Simulation summary

| Compound | Symmetry | Case | Method | Remark | Result | experiment |
|---|---|---|---|---|---|---|
| calcite-type aluminium orthoborate | No. 167 | Si_B center, sublattice concentration 1/8 | DFT (PBEsol) | - | computed widest gap near the Fermi level 4.226 eV; computed gap between filled and empty levels 0.842 eV | - |
| Na2AlInSi4O12 | C2 | - | DFT (PBE) | - | computed widest gap near the Fermi level 4.210 eV; computed gap between filled and empty levels 4.210 eV | - |
| hexagonal AgBaAs | No. 194 | Vac_Ba (q = 0) center, 24 atoms per supercell | LAK | - | computed widest gap near the Fermi level 0.596 eV; computed gap between filled and empty levels 0.000 eV | - |
| orthorhombic ThBaBr₆ | No. 51 | Cuᵢ (q = 0) center, 32 atoms per supercell | PBE0 | doubtful: the k-mesh, or the interpolation on it, may be too coarse | computed widest gap near the Fermi level 2.938 eV | - |
| W3MoSe8 | P-6m2 | - | HSE06@PBE | - | computed widest gap near the Fermi level 1.234 eV; computed gap between filled and empty levels 1.234 eV | - |
| Mg6S4SeTe | P3m1 | Cl substituting for S (site 2 of 4), 1 in 16 | hybrid DFT (HSE06) | - | computed widest gap near the Fermi level 1.926 eV; computed gap between filled and empty levels 0.000 eV | - |
| rutile HfO2 | P42/mnm | neutral Hf vacancy, 24-atom cell | DFT-LDA | doubtful: the moment doesn't fit the electron count, so bands are partly filled on this k-mesh | computed widest gap near the Fermi level 3.981 eV; computed gap between filled and empty levels 0.000 eV | undoped HfO2 (amorphous): band gap = 5.7 eV (electron energy loss spectroscopy) |
| tetragonal lanthanum oxide chloride | - | - | BLYP | - | computed widest gap near the Fermi level 4.189 eV; computed gap between filled and empty levels 4.189 eV | - |